Calculated properties

We ran HSE06 hybrid DFT on orthorhombic BaCa<sub>3</sub>S<sub>4</sub> (Cmmm) (shear strain of +1.5% between the [001] and [100] directions) and found that its computed band gap is 3.18 eV.

We ran HSE06+D3(BJ) on trigonal HfZr<sub>3</sub>Se<sub>6</sub>Te<sub>2</sub> (P3m1) and found that its computed band gap is 0.00 eV.

We ran HSEsol+SOC on trigonal Sn<sub>2</sub>SiGe<sub>3</sub> (P3m1) and found that its computed band gap is 0.00 eV.

We ran HSE06 hybrid DFT on tetragonal Al<sub>2</sub>AsBi (I-42d) and found that its computed band gap is 1.32 eV.

We ran DD-r2SCANH on Rb2TiCl2I4 (C2/m) and found that its computed band gap is 2.68 eV.

We ran DFT (PBEsol) on tetragonal TiB (I4<sub>1</sub>/amd) and found that its computed band gap is 0.00 eV. When TiB (Pnma) is measured, the band gap is 0 eV (a metal, no gap).

When monoclinic PbMg<sub>3</sub>Zn<sub>2</sub>Se<sub>6</sub> (Cm) is calculated with HLE16, the computed band gap is 2.66 eV.

We ran r2SCAN+rVV10 on orthorhombic PdInSn (Ima2) and found that its computed band gap is 0.00 eV.